Simulation summary

| Formula | System | Method | Remark | Result |
|---|---|---|---|---|
| single Ru atom on freestanding 1H-TaS2 monolayer with one S vacancy in the top S layer | at its most stable site | rev-vdW-DF2 | - | h above the central plane of the sheet 0.96 Å; q_Bader(Ru) -0.25 e; Ru magnetic moment (Hirshfeld) 0.00 μ_B; net magnetic moment (spin) 0 μ_B; nearest-neighbour Ru–S distance 2.37 Å; nearest-neighbour Ru–Ta distance 2.49 Å |
| single Fe atom on bicrystalline freestanding monolayer h-BN, 21.8° tilt boundary, 5-7 ring structure with N-N bonds | at the first-order saddle point of the penetration path | r2SCAN+rVV10 | - | h above the central plane of the sheet 1.91 Å; q_Bader(Fe) 0.45 e; Fe magnetic moment (Hirshfeld) 4.21 μ_B; net magnetic moment (spin) 4 μ_B; nearest-neighbour Fe–N distance 1.92 Å; ΔE_def(sheet) 1.78 eV |
| one Ni atom on free-standing monolayer 1H-MoS2 with O in place of one S of the upper face | where it lands from above | r2SCAN+rVV10 | this method missed its lab check | h above the central plane of the sheet 2.36 Å |
| one Ta adatom on free-standing monolayer 1T-PtSe2 with one Pt vacancy | adsorption from the upper side, relaxed | r2SCAN+rVV10 | this method missed its lab check; the atom pulls one of the sheet's from its place | h above the central plane of the sheet 0.21 Å |
| one Rh atom on free-standing monolayer 1H-MoS2 with a vacancy of one Mo and three of its S neighbours (cut from the upper face) | where it lands from below | r2SCAN+rVV10 | this method missed its lab check | h above the central plane of the sheet -0.38 Å |
| one nickel atom on an unsupported GaSe monolayer with one selenium vacancy on the upper side | at the first-order saddle point of the penetration path | r2SCAN+rVV10 | - | h above the central plane of the sheet -1.10 Å; q_Bader(Ni) 0.01 e; Ni magnetic moment (Hirshfeld) 0.00 μ_B; net magnetic moment (spin) 0 μ_B; nearest-neighbour Ni–Ga distance 2.21 Å; nearest-neighbour Ni–Se distance 2.50 Å |
| single Sn atom on S-deficient freestanding monolayer 1T-SnS2, one S atom removed from the top surface | at the first-order saddle point of the penetration path | r2SCAN+rVV10 | - | h above the central plane of the sheet 0.21 Å; q_Bader(Sn) 0.66 e; Sn magnetic moment (Hirshfeld) 0.00 μ_B; net magnetic moment (spin) 0 μ_B; nearest-neighbour Sn–S distance 2.51 Å; nearest-neighbor Sn-Sn distance 2.68 Å |
| one V atom on free-standing monolayer InSe with one Se vacancy in the upper face | at the transition state for passing through | r2SCAN+rVV10 | - | h above the central plane of the sheet -1.97 Å; q_Bader(V) 0.96 e; V magnetic moment (Hirshfeld) 2.70 μ_B; net magnetic moment (spin) 3 μ_B; nearest-neighbour V–Se distance 2.43 Å; nearest-neighbour V–In distance 2.62 Å |
| single Cu atom on freestanding 1H-NbS2 monolayer with one S vacancy in the top S layer | adsorption from the upper side, relaxed | rev-vdW-DF2 | the same calculation in r2SCAN+rVV10 missed its lab check | h above the central plane of the sheet 1.71 Å |
| single Ni atom on freestanding 1H-TaS2 monolayer with one S vacancy in the top S layer | at the first-order saddle point of the penetration path | rev-vdW-DF2 | - | h above the central plane of the sheet -0.21 Å; q_Bader(Ni) 0.03 e; Ni magnetic moment (Hirshfeld) 0.00 μ_B; net magnetic moment (spin) 0 μ_B; nearest-neighbour Ni–S distance 2.17 Å; nearest-neighbour Ni–Ta distance 2.34 Å |
| one Ru atom on substrate-free monolayer 1H-MoSe2 with an isolated O_Se point defect in the top Se sublayer | adatom binding site reached from the lower side | r2SCAN+rVV10 | this method missed its lab check | h above the central plane of the sheet -2.77 Å |
| one He atom on free-standing monolayer 1H-MoS2 with two neighbouring S vacancies in the upper face | in its physisorption well on the upper side | r2SCAN+rVV10 | - | height above the sheet's mid-plane 4.17 Å; lateral distance d_lat to the centre of the defect 0.34 Å; q_Bader(He) -0.01 e; minimum He(guest)–S(sheet) distance 3.54 Å; minimum He(guest)–Mo(sheet) distance 4.31 Å; maximum atomic displacement in the sheet 0.00 Å |
| one Cr atom on substrate-free monolayer 1H-WS2 with an isolated O_S point defect in the top S sublayer | adsorption from the upper side, relaxed | r2SCAN+rVV10 | this method missed its lab check | h above the central plane of the sheet 2.94 Å |
| single Li atom on S-deficient freestanding monolayer 1T-TiS2, one S atom removed from the top surface | adatom binding site reached from the lower side | r2SCAN+rVV10 | this method missed its lab check | h above the central plane of the sheet -2.67 Å |
| one Bi atom on free-standing monolayer 1T-PtS2 with one S vacancy in the upper face | where it lands from above | r2SCAN+rVV10 | this method missed its lab check | h above the central plane of the sheet 1.79 Å |
| Ag single atom on defective free-standing 1H-WSe2 monolayer with a four-atom vacancy (1 W + 3 neighbouring Se) cut from the upper side | adsorption from the upper side, relaxed | r2SCAN+rVV10 | this method missed its lab check | h above the central plane of the sheet 1.61 Å |
| single K atom on bicrystalline freestanding monolayer h-BN, 21.8° tilt boundary, 5-7 ring structure with B-B bonds | adsorption from the upper side, relaxed | r2SCAN+rVV10 | this method missed its lab check | h above the central plane of the sheet 2.73 Å |
| single Cd atom on freestanding 1H-WSe2 monolayer with one Se vacancy in the top Se layer | adsorption from the upper side, relaxed | r2SCAN+rVV10 | this method missed its lab check | h above the central plane of the sheet 2.00 Å |
| one Ag atom on unsupported monolayer hexagonal BN containing a Stone-Wales defect | adatom binding site reached from the lower side | r2SCAN+rVV10 | this method missed its lab check; the atom heals the defect | h above the central plane of the sheet -2.74 Å |
| single Sb atom on freestanding monolayer h-BN with one N vacancy | adatom binding site reached from the lower side | r2SCAN+rVV10 | this method missed its lab check | h above the central plane of the sheet -1.84 Å |
| Ca single atom on defective free-standing 1H-WS2 monolayer with a four-atom vacancy (1 W + 3 neighbouring S) cut from the upper side | at the first-order saddle point of the penetration path | r2SCAN+rVV10 | - | h above the central plane of the sheet -0.40 Å; q_Bader(Ca) 1.37 e; Ca magnetic moment (Hirshfeld) 0.00 μ_B; net magnetic moment (spin) 0 μ_B; nearest-neighbour Ca–S distance 2.56 Å; nearest-neighbour Ca–W distance 3.22 Å |
| single Ca atom on freestanding 1H-TaS2 monolayer with one S vacancy in the top S layer | adsorption from the upper side, relaxed | rev-vdW-DF2 | the same calculation in r2SCAN+rVV10 missed its lab check | h above the central plane of the sheet 2.89 Å |
| one Ru atom on free-standing monolayer 1T-TiS2 with one S vacancy in the upper face | where it lands from below | r2SCAN+rVV10 | this method missed its lab check | h above the central plane of the sheet -1.66 Å |
| one Mo atom on free-standing monolayer 1T-PtSe2 with one Se vacancy in the upper face | at the transition state for passing through | r2SCAN+rVV10 | - | h above the central plane of the sheet -2.18 Å; q_Bader(Mo) 0.87 e; Mo magnetic moment (Hirshfeld) 3.01 μ_B; net magnetic moment (spin) 6 μ_B; nearest-neighbour Mo–Se distance 2.40 Å; nearest-neighbour Mo–Pt distance 2.93 Å |